With DFT-LDA, we obtain for a neutral vacant selenium site in a sheet of Hf3S2SeTe3 (36-atom cell, from the pure elements) (remark: doubtful: it includes the strain energy of another functional's geometry) a defect formation energy of 3.3 eV. Calculations on a neutral nickel-on-titanium antisite in Ti2NiZn5 [I4/mmm] (32-atom cell, from the pure elements) with DFT-LDA (remark: doubtful: it includes the strain energy of another functional's geometry) yield a defect formation energy of 0.8 eV. With DFT (r2SCAN), we obtain for a neutral vacant gallium site (next to 2 As, 1 P and 1 Sb) in ordered GaP0.5As0.25Sb0.25 [Pm] (32-atom cell, from the pure elements) (remark: doubtful) a defect formation energy of 2.5 eV. With r2SCAN+D3(BJ), we obtain for a neutral Se-on-As antisite in K3BiAs6Se12 [P-3] (44-atom cell, from the pure elements) a defect formation energy of 1.4 eV. With MACE-MPA-0+D3(BJ) (machine-learned potential), we obtain for a neutral vacant cadmium site (next to 1 S and 3 Se) in Cd3Zn3TeS3Se2 [Cm] (36-atom cell, from the pure elements) a defect formation energy of 2.0 eV. With DFT (r2SCAN), we obtain for a neutral tungsten-on-platinum antisite (site 4 of 5) in WRhPt14 [P4/mmm] (32-atom cell, from the pure elements) a defect formation energy of -1.3 eV. Calculations on a neutral lanthanum self-interstitial in LaPd3In2 [P63/mmc] (36-atom cell, from the pure elements) with DFT (PBEsol) (remark: doubtful) yield a defect formation energy of 2.1 eV. Calculations on a neutral Pt interstitial in Ba6IrPtAu2 [R3] (30-atom cell, from the pure elements) with DFT (PBEsol) yield a defect formation energy of -0.9 eV.